| formula | system | functional | distance from the Ba atom to its nearest neighbour, C (charge -2) [Å] | displacement of the Ba atom from the lattice site (charge -2) [Å] |
|---|---|---|---|---|
| 4H-SiC | point defect Ba_Si, on the 2a site with 4 C neighbours at a mean 1.88 Å | r2SCAN meta-GGA | 2.41 | 0.09 |